Simulation summary

Compound & Symmetry & Functional & Result \\
\hline
LaAgAl & C2/m, No. 12 & r2SCAN meta-GGA & electrons per atom (filled shells, La 5d) 2.2; band centre from the Fermi level (filled shells, La 5d) -1.90 eV; electrons per atom (filled shells, La 4f) 0.1; band centre from the Fermi level (filled shells, La 4f) -1.47 eV; electrons per atom (filled shells, Ag 4d) 9.7; band centre from the Fermi level (filled shells, Ag 4d) -5.10 eV \\
ScMg2In & Cmcm & r2SCAN meta-GGA & electrons per atom (filled shells, Sc 3d) 2.1; band centre from the Fermi level (filled shells, Sc 3d) -1.30 eV; electrons per atom (filled shells, In 5s) 1.5; band centre from the Fermi level (filled shells, In 5s) -5.86 eV; electrons per atom (filled shells, In 5p) 3.4; band centre from the Fermi level (filled shells, In 5p) -2.27 eV \\
MgTaNi4 & F-43m, No. 216 & r2SCAN meta-GGA & electrons per atom (filled shells, Ta 5d) 4.2; band centre from the Fermi level (filled shells, Ta 5d) -3.03 eV; electrons per atom (filled shells, Ni 3d) 8.9; band centre from the Fermi level (filled shells, Ni 3d) -2.37 eV \\
GdY7O12 & I2_12_12_1, No. 24 & r2SCAN meta-GGA & electrons per atom (filled shells, Gd 5d) 1.2; band centre from the valence band top (filled shells, Gd 5d) -2.05 eV; electrons per atom (filled shells, Gd 4f) 7.1; band centre from the valence band top (filled shells, Gd 4f) -1.75 eV; electrons per atom (filled shells, Y 4d) 1.2; band centre from the valence band top (filled shells, Y 4d) -2.03 eV \\
LaYCo2Si2 & P4mm & r2SCAN meta-GGA & electrons per atom (filled shells, Co 3d) 7.9; band centre from the Fermi level (filled shells, Co 3d) -2.13 eV; electrons per atom (filled shells, Si 3p) 3.0; band centre from the Fermi level (filled shells, Si 3p) -3.13 eV \\
Sc3RhIn2Al3 & P-62m, No. 189 & r2SCAN meta-GGA & electrons per atom (filled shells, In 5p) 2.6; band centre from the Fermi level (filled shells, In 5p) -2.37 eV; electrons per atom (filled shells, Al 3p) 2.3; band centre from the Fermi level (filled shells, Al 3p) -3.09 eV \\
PuMn2 & R-3m, No. 166 & r2SCAN meta-GGA & electrons per atom (filled shells, Pu 6d) 3.0; band centre from the Fermi level (filled shells, Pu 6d) -2.25 eV; electrons per atom (filled shells, Pu 5f) 5.3; band centre from the Fermi level (filled shells, Pu 5f) -1.24 eV; electrons per atom (filled shells, Mn 3d) 5.6; band centre from the Fermi level (filled shells, Mn 3d) -2.88 eV \\
BaCu4As2 & R-3m, No. 166 & r2SCAN meta-GGA & electrons per atom (filled shells, Ba 5p) 6.0; band centre from the Fermi level (filled shells, Ba 5p) -13.96 eV; electrons per atom (filled shells, Cu 3d) 9.8; band centre from the Fermi level (filled shells, Cu 3d) -3.12 eV; electrons per atom (filled shells, As 4s) 1.7; band centre from the Fermi level (filled shells, As 4s) -11.45 eV \\
Ba8P3NCl4 & R-3m, No. 166 & r²SCAN+rVV10 & electrons per atom (filled shells, Ba 5p) 6.0; band centre from the valence band top (filled shells, Ba 5p) -12.82 eV; electrons per atom (filled shells, P 3p) 4.9; band centre from the valence band top (filled shells, P 3p) -0.51 eV; electrons per atom (filled shells, N 2p) 4.8; band centre from the valence band top (filled shells, N 2p) -0.20 eV \\
SrSnSiO5 & C2/c, No. 15 & r2SCAN meta-GGA & electrons per atom (filled shells, O 2p) 5.2; band centre from the valence band top (filled shells, O 2p) -2.12 eV \\
Ca10Sn6F & I-42m, No. 121 & r2SCAN meta-GGA & electrons per atom (filled shells, Sn 5s) 1.7; band centre from the Fermi level (filled shells, Sn 5s) -6.72 eV; electrons per atom (filled shells, Sn 5p) 4.1; band centre from the Fermi level (filled shells, Sn 5p) -1.31 eV; electrons per atom (filled shells, F 2p) 5.8; band centre from the Fermi level (filled shells, F 2p) -7.26 eV \\
YCu2Si2 & P4/nmm, No. 129 & r2SCAN meta-GGA & electrons per atom (filled shells, Y 4d) 2.3; band centre from the Fermi level (filled shells, Y 4d) -2.92 eV; electrons per atom (filled shells, Cu 3d) 9.7; band centre from the Fermi level (filled shells, Cu 3d) -4.06 eV; electrons per atom (filled shells, Si 3p) 3.2; band centre from the Fermi level (filled shells, Si 3p) -3.69 eV \\